First-principles data

* Sn2Sc2Se5 (space group P-3m1, trigonal): r2SCAN+rVV10 atomic volume 26 Å³/atom
* Hf2Ir6C (space group Fm-3m, cubic): PBEsol bulk resistivity at room temperature 19 μΩ·cm
* In5As4Sb (space group I-4, tetragonal): PET-OMat-S (machine-learned potential) atomic volume 31 Å³/atom
* LaFe2Si (space group C2/m, monoclinic): PBEsol (remark: doubtful: it relaxed to a cell whose proportions differ from the given one's by over 8%) electronic density of states near the Fermi level (within about 0.4 eV) 0.831 states/eV per atom, spin polarization near the Fermi level -6.14 %, maximum spin magnetic moment on a single atom 1.345 μB